1. wurtzite AlN (space group P63mc), interstitial Zn: DD-RSH-CAM distance from the Zn atom to its nearest neighbour, N (charge +2) 1.89 Å, distance from the Zn atom to its nearest neighbour, N (charge 0) 1.90 Å, distance from the Zn atom to its nearest neighbour, N (charge -1) 1.85 Å
2. the reaction CH3CH* → CH3C* + H* on Al-terminated θ-CuAl2(001): harmonic transition-state theory on r2SCAN+rVV10//rev-vdW-DF2 (remark: the same calculation in rev-vdW-DF2 missed its lab check on barriers; the surface itself rearranges) log10 of the forward rate constant in s⁻¹ (200 °C) -1.5, log10 of the forward rate constant in s⁻¹ (300 °C) 1.1, log10 of the forward rate constant in s⁻¹ (400 °C) 3.0, log10 of the backward rate constant in s⁻¹ (300 °C, per site at unit coverages) 5.0
3. TaF4/ε-TaN(10-11) (N-terminated surface): rev-vdW-DF2 shortest bond from adsorbate Ta to surface N 2.12 Å, shortest bond from adsorbate Ta to surface Ta 2.75 Å, shortest bond from adsorbate F to surface Ta 2.10 Å, longest Ta-F bond length within the adsorbate 2.13 Å
4. a-TiO2 slab with 4.1 surface OH per nm², reaction MoCp2H2 → MoH(C5H5)2* + H* (MoCp2H2 = bis(cyclopentadienyl)dihydridomolybdenum), 1.46 nm² cell: r2SCAN+rVV10 (remark: one patch of a glass that a learned potential made) length of the new Mo-O bond in the product 2.19 Å, length of the new H-Ti bond in the product 1.72 Å
5. ZnS (wurtzite), Mg content 8.33% of cation sites, stress-free, one quasi-random Zn44Mg4S48 cell, single domain: DFT-HSE06 (remark: not checked against measurements) elastic constant C11 119 GPa, elastic constant C12 55 GPa, elastic constant C13 43 GPa, elastic constant C33 137 GPa, elastic constant C44 28 GPa
6. amorphous InGaZnO4 cooled from the melt at 270 K/ps, In atom (with a share of the trapped electrons; neighbours O at 2.15, 2.19, 2.33 and 2.42 Å; nearest metal Zn at 2.72 Å; 2.77 Å from the defect) at an O vacancy holding one H (charge -1; as H on metal; the missing O was bonded to 2 In and 2 Ga; nearest metals Ga at 2.1 Å, In at 2.4 Å, Ga at 2.4 Å, In at 2.8 Å and In at 3.2 Å): r2SCAN ΔSCF (remark: not checked against measurements; a learned potential made the glass; it may ionize in a larger cell; metals trap two of the electrons, and in HSE06 such forms are almost never as stable as charge +1; includes a lasting rearrangement of the glass; without the cell's charged background, about 0.2 eV higher per unit of positive charge) core-level In 3d binding-energy shift (relative to its element's mean in the defect-free film) -0.56 eV
7. oxygen vacancy in 1:4:1 amorphous In-Ga-Zn oxide (In:Ga:Zn cation ratio), mean over sites: DD-PBE0 (remark: a learned potential made the glass; not checked against measurements; some of its traps are shallow in r2SCAN, and may ionise in a larger cell) transition level below conduction band (+2/0) 0.65 eV, transition level below conduction band (+2/0, after any downhill hop at each charge) 0.60 eV, transition level below conduction band (+2/0, with both charges kept at one site) 0.80 eV
8. gas-phase reaction Ru(chd)(CO)2 + cyclo[NHSiH2NHSiH2] → RuH(cyclo[NSiH2NHSiH2])(chd)(CO)2, second reactant: a molecular model of a silazane ring of two Si; surface modeled: silicon nitride; chd: 1,3-cyclohexadiene: transition-state theory with Eckart tunneling on ωB97M-V//ωB97X-D3(BJ) (remark: not checked against measurements; the pair has a much lower bound form, so the molecule may stay on the site instead; a structure keeps a stray imaginary mode) log10 of the rate constant in cm³ molecule⁻¹ s⁻¹ (100 °C, high-pressure limit) -24.1, log10 of the rate constant in cm³ molecule⁻¹ s⁻¹ (200 °C, high-pressure limit) -22.3, log10 of the rate constant in cm³ molecule⁻¹ s⁻¹ (300 °C, high-pressure limit) -21.1, log10 of the rate constant in cm³ molecule⁻¹ s⁻¹ (400 °C, high-pressure limit) -20.2
9. bare Mo(110) surface, reaction Ta(NMe2)5 → Ta(NMe2)4* + NMe2* (Ta(NMe2)5 = pentakis(dimethylamido)tantalum), 1.12 nm² cell: optB88-vdW//r2SCAN+rVV10 (remark: not checked against measurements) reaction energy (from the separated reactants to the adsorbed products, with the surface annealed) -2.87 eV
10. gaseous Ta(NEt2)2, name: bis(diethylamido)tantalum: ωB97M-V//ωB97X-D3(BJ) electronic energy of the quartet relative to the doublet 0.34 eV
11. an isolated pair of neutral S and Tl atoms, lowest electronic state found, relative to the separate atoms: scalar-relativistic LDA (remark: not checked against measurements) interaction energy (0.7 Å apart) 623.0 eV, interaction energy (0.8 Å apart) 375.5 eV, interaction energy (0.9 Å apart) 229.7 eV
12. an adlayer of WCp on W(110), 1.78 nm² cell: RPBE//rev-vdW-DF2 (remark: not checked against measurements) mean formation energy per adsorbate (5.1 per nm², against W(s), CH4(g) and H2(g)) 7.23 eV
13. nickeline (AsNi): RPBE (remark: not checked against measurements; the lattice has imaginary phonons at 295 K in one or more functionals) ballistic conductance per area (across the (0001) plane) 0.990 ×10¹⁵ S/m², ballistic conductance per area (across the (10-10) plane) 0.897 ×10¹⁵ S/m², ballistic conductance per area (across the (11-20) plane) 0.921 ×10¹⁵ S/m², ballistic conductance per area (across the (10-11) plane) 0.908 ×10¹⁵ S/m², ballistic conductance per area (mean over all planes) 0.912 ×10¹⁵ S/m²
14. an isolated pair of neutral Pd and Lu atoms, lowest electronic state found, relative to the separate atoms: scalar-relativistic Hartree-Fock (remark: not checked against measurements) interaction energy (1.4 Å apart) 32.64 eV, interaction energy (1.5 Å apart) 20.01 eV, interaction energy (1.6 Å apart) 11.87 eV, interaction energy (1.8 Å apart) 3.497 eV, interaction energy (2 Å apart) 0.254 eV, interaction energy (2.2 Å apart) -0.912 eV
15. gas-phase dissociative electron attachment e⁻ + SiMe3(SH) → SiMe2(SH) + CH3⁻: B2GP-PLYP-D3(BJ)//ωB97X-D3(BJ) (remark: not checked against measurements) thermochemical threshold energy at 0 K 3.82 eV
16. cubic Al (space group Fm-3m), isolated 1.13 nm thick (110) slab, 8 atomic layers, 300 K, current along [1-10]: PBEsol on rescaled r2SCAN geometries (remark: not checked against measurements) ballistic conductance per width (Fermi level shifted by -0.2 eV) 20.7 G₀/nm, ballistic conductance per width (Fermi level shifted by -0.1 eV) 20.9 G₀/nm, ballistic conductance per width (Fermi level shifted by +0.1 eV) 20.2 G₀/nm, ballistic conductance per width (Fermi level shifted by +0.2 eV) 19.5 G₀/nm